Within WC, VZn3 (#221) (-4.5% (001) biaxial strain) (remark: without LO-TO splitting) is found to have a highest optical phonon frequency at Γ of 321 cm-1.
Within CHGNet 0.3.0 (machine-learned potential), ordered W0.5Mo0.5O3 (#123) (remark: without LO-TO splitting) is found to have a highest optical phonon frequency at Γ of 1031 cm-1.
Within LDA, zircon-type BNbO4 (remark: without LO-TO splitting) is found to have a highest optical phonon frequency at Γ of 1011 cm-1.
A sheet of WSSe (-1.2% in-plane biaxial strain) was studied in PBEsol (remark: without LO-TO splitting), where its highest optical phonon frequency at Γ equals 423 cm-1.